Computed values

4H-SiC, B-Mg pair (B_Si–Mg_Si), 4H polytype, charge -2, spin 1/2, on the quasi-cubic site of Si and the quasi-cubic site of Si, about C1 symmetry, nucleus: B with 4 C at 1.67 to 1.78 Å, part of the defect, 1.67 Å from the atom with the most spin by DD-PBE0 on HSE06 geometries -> isotropic ¹¹B hyperfine coupling a -18.7 MHz, axial ¹¹B hyperfine coupling b (A∥ = a + 2b) 1.24 MHz, quadrupole coupling eQVzz/h of ¹¹B -0.52 MHz, net spin on the atom (in its Voronoi cell) -0.003 electrons